Computed values

ωB97M-V//ωB97X-D3(BJ) predicts that the gas-phase dissociation Cu(hfac)(vtms)⁺ → Cu(vtms)⁺ (rearranged) + hfac (hfac: hexafluoroacetylacetonato, vtms: vinyltrimethylsilane) (remark: not checked against measurements; the double hybrid and the other functionals disagree) has a dissociation energy at 0 K of 2.22 eV.

ωB97M-V//ωB97X-D3(BJ) predicts that the gas-phase dissociation GaH2(OEt)⁻ → GaH(OEt)⁻ + H (remark: not checked against measurements) has a dissociation energy at 0 K of 2.02 eV.

ωB97M-V//ωB97X-D3(BJ) gives the gas-phase dissociation CHF2CN⁻ (much stretched) → CHFCN + F⁻ (parent molecule: difluoroacetonitrile) (remark: not checked against measurements; the ion is at best metastable; a dipole-bound anion wouldn't show in this basis) a dissociation energy at 0 K of 1.02 eV.

ωB97M-V//ωB97X-D3(BJ) predicts that the reaction MoCl₃Br₂⁺(g) → MoCl₂Br₂⁺(g) + Cl(g) (remark: not checked against measurements; a ground state's spin is unsure) has a dissociation energy at 0 K of 1.17 eV.

ωB97M-V//ωB97X-D3(BJ) predicts that the gas-phase dissociation SiH(vinyl)⁻ → Si(vinyl) + H⁻ (remark: not checked against measurements) has a dissociation energy at 0 K of 3.37 eV.

ωB97M-V//ωB97X-D3(BJ) gives the gas-phase dissociation P(O)H⁻ → PO⁻ + H (remark: not checked against measurements) a dissociation energy at 0 K of 2.76 eV.

ωB97M-V//ωB97X-D3(BJ) predicts that the gas-phase reaction TiHF⁻ → TiH + F⁻ (remark: not checked against measurements; a ground state's spin is unsure; spin-contaminated) has a dissociation energy at 0 K of 3.66 eV.

ωB97M-V//ωB97X-D3(BJ) gives the gas-phase dissociation MoO2(OEt)⁻ → MoO2⁻ + OEt (remark: not checked against measurements; a structure keeps a stray imaginary mode) a dissociation energy at 0 K of 4.21 eV.

ωB97M-V//ωB97X-D3(BJ) predicts that the unimolecular decomposition ZnCl₂(C₂H₄)⁻ → C₂H₄ + ZnCl₂⁻ in vacuum (remark: not checked against measurements) has a dissociation energy at 0 K of 0.48 eV.

ωB97M-V//ωB97X-D3(BJ) predicts that the gas-phase dissociation InMe(dmae)⁺ → In(dmae) + CH3⁺ (dmae: 2-dimethylaminoethoxo) (remark: not checked against measurements) has a dissociation energy at 0 K of 5.08 eV.

ωB97M-V//ωB97X-D3(BJ) predicts that the gas-phase dissociation WO2(OH)(OtBu)⁻ → WO2(OH) + OtBu⁻ (remark: not checked against measurements) has a dissociation energy at 0 K of 4.06 eV.

ωB97M-V//ωB97X-D3(BJ) predicts that the gas-phase dissociation GaMe2(NSi2H6)⁺ → GaMe2⁺ + NSi2H6 (remark: not checked against measurements) has a dissociation energy at 0 K of 1.62 eV.

ωB97M-V//ωB97X-D3(BJ) predicts that the dissociation of gaseous GeF₂I₂⁺ into GeF₂I and I⁺ (remark: not checked against measurements) has a dissociation energy at 0 K of 2.66 eV.

ωB97M-V//ωB97X-D3(BJ) gives the gas-phase dissociation Co(O2CH)2⁻ (rearranged) → Co(O2CH)⁻ (rearranged) + O2CH (remark: not checked against measurements) a dissociation energy at 0 K of 5.07 eV.

ωB97M-V//ωB97X-D3(BJ) predicts that the gas-phase dissociation InH3(SMe2)⁻ (in loosely held pieces) → InH2(SMe2) + H⁻ (remark: not checked against measurements) has a dissociation energy at 0 K of 2.66 eV.

ωB97M-V//ωB97X-D3(BJ) predicts that the gas-phase dissociation Nb(NtBu)Cl⁻ → NbCl⁻ + NtBu (remark: not checked against measurements; a ground state's spin is unsure) has a dissociation energy at 0 K of 5.70 eV.